Simulation summary

Formula	Space group	Method	Remark	Result
In1 Lu3 S6	R3	SevenNet-0 (machine-learned potential)	-	polycrystalline shear modulus in the Voigt-Reuss-Hill approximation 25.42 GPa; E_VRH 68.51 GPa; C11 108.8 GPa; C12 61.78 GPa; C13 57.04 GPa; C33 105.2 GPa
H3 Nb2 Se6 Ta1	Cm	SevenNet-0+D3(BJ) (machine-learned potential)	-	polycrystalline shear modulus in the Voigt-Reuss-Hill approximation 18.26 GPa; E_VRH 50.60 GPa; highest phonon frequency at q = 0 for the cell used in the calculation 1229 1/cm; excess enthalpy over a mechanical mixture of R3m TaSe2H and R3m NbSe2H -4.865 meV atom⁻¹; Poisson's ratio (Voigt–Reuss–Hill average) 0.386
Co2 Mo1	Fd-3m	EAM (force field)	-	polycrystalline shear modulus in the Voigt-Reuss-Hill approximation 70.09 GPa; E_VRH 185.7 GPa; C11 247.9 GPa; C12 140.2 GPa; C44 83.63 GPa; Poisson's ratio (Voigt–Reuss–Hill average) 0.324
Br1 Cl3 O1 Rb1 V1	P1	GGA-PBEsol	-	polycrystalline shear modulus in the Voigt-Reuss-Hill approximation 4.09 GPa; E_VRH 10.44 GPa; highest phonon frequency at q = 0 for the cell used in the calculation 1031 1/cm; excess enthalpy over a mechanical mixture of C2 RbVOBr4 and C2 RbVOCl4 2.147 meV atom⁻¹; Poisson's ratio (Voigt–Reuss–Hill average) 0.277; polycrystalline longitudinal elastic wave velocity v_l 2.079 km s⁻¹
Sc2InYN4	P2/m	GGA-PBEsol	-	polycrystalline shear modulus in the Voigt-Reuss-Hill approximation 125.2 GPa; E_VRH 308.0 GPa; Poisson's ratio (Voigt–Reuss–Hill average) 0.230; polycrystalline longitudinal elastic wave velocity v_l 7.785 km s⁻¹; polycrystalline transverse sound velocity 4.611 km s⁻¹
Al3 In3 N1 P5	P3m1	GGA-PBEsol	-	polycrystalline shear modulus in the Voigt-Reuss-Hill approximation 38.35 GPa; E_VRH 99.54 GPa; C11 138.2 GPa; C12 54.83 GPa; C13 47.83 GPa; C33 162.0 GPa
K2 O6 Te1 Ti1	Fm-3m	GGA-PBEsol	-	polycrystalline shear modulus in the Voigt-Reuss-Hill approximation 117.4 GPa; E_VRH 284.9 GPa; C11 337.9 GPa; C12 79.79 GPa; C44 110.2 GPa
Na1 Se1 Te1 Y1	R3m	PET-MAD-S 1.6 (machine-learned potential)	-	polycrystalline shear modulus in the Voigt-Reuss-Hill approximation 22.63 GPa; E_VRH 55.59 GPa; C11 75.33 GPa; C12 18.87 GPa; C13 18.48 GPa; C33 49.89 GPa
Ba2SnOS3	Immm	GGA-PBEsol	-	polycrystalline shear modulus in the Voigt-Reuss-Hill approximation 30.25 GPa; E_VRH 78.40 GPa; Poisson's ratio (Voigt–Reuss–Hill average) 0.296; polycrystalline longitudinal elastic wave velocity v_l 4.537 km s⁻¹; polycrystalline transverse sound velocity 2.443 km s⁻¹
Ca1 N1 Pd1 Si1	P4/nmm	PET-OMAD-S (machine-learned potential)	-	polycrystalline shear modulus in the Voigt-Reuss-Hill approximation 55.14 GPa; E_VRH 142.7 GPa; C11 152.3 GPa; C12 88.78 GPa; C13 82.19 GPa; C33 243.9 GPa
TlMgAlCl6	P312	GGA-PBEsol	-	polycrystalline shear modulus in the Voigt-Reuss-Hill approximation 9.94 GPa; E_VRH 26.13 GPa; C11 47.85 GPa; C12 21.05 GPa; C13 15.45 GPa
Al1 Co1 Ir1 Ni1	Pmmm	SevenNet-0 (machine-learned potential)	doubtful: it relaxed to a cell whose proportions differ from the given one's by over 8%	polycrystalline shear modulus in the Voigt-Reuss-Hill approximation 54.63 GPa; E_VRH 147.6 GPa; Poisson's ratio (Voigt–Reuss–Hill average) 0.351; polycrystalline longitudinal elastic wave velocity v_l 4.606 km s⁻¹; polycrystalline transverse sound velocity 2.207 km s⁻¹; Θ_D (elastic) 318.6 K
C5 Mo4 Si1 W2	P3m1	PET-OMat-S (machine-learned potential)	-	polycrystalline shear modulus in the Voigt-Reuss-Hill approximation 193.8 GPa; E_VRH 482.5 GPa; C11 538.9 GPa; C12 191.6 GPa; C13 180.6 GPa; C33 666.4 GPa
Zn2RuGa3	R-3m	PET-OMat-S (machine-learned potential)	-	polycrystalline shear modulus in the Voigt-Reuss-Hill approximation 26.20 GPa; E_VRH 71.79 GPa; C11 103.2 GPa; C12 63.34 GPa; C13 92.87 GPa; C33 212.0 GPa
Hg3 Mg3 Se5 Te1	P3m1	MACE-MPA-0 (machine-learned potential)	-	polycrystalline shear modulus in the Voigt-Reuss-Hill approximation 14.25 GPa; E_VRH 38.10 GPa; C11 59.01 GPa; C12 33.36 GPa; C13 25.34 GPa; C33 64.07 GPa
La3GeS2	P-3m1	PET-OMAD-S (machine-learned potential)	-	polycrystalline shear modulus in the Voigt-Reuss-Hill approximation 21.15 GPa; E_VRH 57.69 GPa; C11 103.0 GPa; C12 49.49 GPa; C13 65.38 GPa; C33 74.01 GPa